We ran r²SCAN+rVV10 on the 197Au Mössbauer spectrum of AuTe₂I in Pmma and found that its quadrupole splitting (Au) is 1.94 mm/s, its field gradient Vzz (Au) is 17.9 ×10²¹ V/m² and its field gradient's asymmetry (Au) is 0.32. When the 193Ir Mössbauer spectrum of MnIrSe₄ in P2/m is calculated with r²SCAN+rVV10, the quadrupole splitting (Ir) is -1.48 mm/s, the field gradient Vzz (Ir) is -9.41 ×10²¹ V/m² and the field gradient's asymmetry (Ir) is 0.36. When the 197Au Mössbauer spectrum of Mg₁₃Au₂ in P-1 is calculated with r²SCAN, the quadrupole splitting (Au) is -0.65 mm/s, the field gradient Vzz (Au) is -5.63 ×10²¹ V/m² and the field gradient's asymmetry (Au) is 0.70. We ran r²SCAN on the 197Au Mössbauer spectrum of BaYAuS₃ in Cmcm and found that its quadrupole splitting (Au) is -1.62 mm/s, its field gradient Vzz (Au) is -14.0 ×10²¹ V/m² and its field gradient's asymmetry (Au) is 0.76. When the 193Ir Mössbauer spectrum of Mn₂IrS₆ in P-1 is calculated with r²SCAN+rVV10, the quadrupole splitting (Ir) is -4.19 mm/s, the field gradient Vzz (Ir) is -26.7 ×10²¹ V/m² and the field gradient's asymmetry (Ir) is 0.35. We ran r²SCAN on the 193Ir Mössbauer spectrum of Na₄IrSbO₆ in C2 and found that its quadrupole splitting (Ir) is 0.11 mm/s, its field gradient Vzz (Ir) is 0.74 ×10²¹ V/m² and its field gradient's asymmetry (Ir) is 0.03. When the 193Ir Mössbauer spectrum of Sc₂IrAl₃ in R-3m is calculated with r²SCAN, the quadrupole splitting (Ir) is 0.80 mm/s, the field gradient Vzz (Ir) is 5.16 ×10²¹ V/m² and the field gradient's asymmetry (Ir) is 0.00. When the 193Ir Mössbauer spectrum of ZnIrCl₆ in C2 is calculated with r²SCAN+rVV10, the quadrupole splitting (Ir) is 0.64 mm/s, the field gradient Vzz (Ir) is 4.18 ×10²¹ V/m² and the field gradient's asymmetry (Ir) is 0.01. We ran r²SCAN+rVV10 on the 197Au Mössbauer spectrum of AuSn₃Sb₂ in Immm and found that its quadrupole splitting (Au) is -1.46 mm/s, its field gradient Vzz (Au) is -13.4 ×10²¹ V/m² and its field gradient's asymmetry (Au) is 0.41. We ran r²SCAN on the 197Au Mössbauer spectrum of Ti2Pd8Au in C2/m and found that its quadrupole splitting (Au) is -0.73 mm/s, its field gradient Vzz (Au) is -6.42 ×10²¹ V/m² and its field gradient's asymmetry (Au) is 0.69. We ran r²SCAN+rVV10 on the 197Au Mössbauer spectrum of YAuSe₂ in Pmn2₁ and found that its quadrupole splitting (Au) is -4.49 mm/s, its field gradient Vzz (Au) is -42.3 ×10²¹ V/m² and its field gradient's asymmetry (Au) is 0.07. When the 193Ir Mössbauer spectrum of BaSr₂IrO₆ in P2₁/c is calculated with r²SCAN, the quadrupole splitting (Ir) is 0.73 mm/s, the field gradient Vzz (Ir) is 4.23 ×10²¹ V/m² and the field gradient's asymmetry (Ir) is 0.87. When the 197Au Mössbauer spectrum of Cu₄AuZn in P6/mmm is calculated with r²SCAN, the quadrupole splitting (Au) is -0.85 mm/s, the field gradient Vzz (Au) is -7.97 ×10²¹ V/m² and the field gradient's asymmetry (Au) is 0.00. When the 193Ir Mössbauer spectrum of K3Sr2IrO6 in C2/m is calculated with r²SCAN, the quadrupole splitting (Ir) is 3.23 mm/s, the field gradient Vzz (Ir) is 21.0 ×10²¹ V/m² and the field gradient's asymmetry (Ir) is 0.07. When the 197Au Mössbauer spectrum of NiCu₂Au in Pmmm is calculated with r²SCAN, the quadrupole splitting (Au) is 1.44 mm/s, the field gradient Vzz (Au) is 13.5 ×10²¹ V/m² and the field gradient's asymmetry (Au) is 0.04. We ran r²SCAN on the 193Ir Mössbauer spectrum of Ca2IrPtGe4 in Amm2 and found that its quadrupole splitting (Ir) is -1.66 mm/s, its field gradient Vzz (Ir) is -10.4 ×10²¹ V/m² and its field gradient's asymmetry (Ir) is 0.47.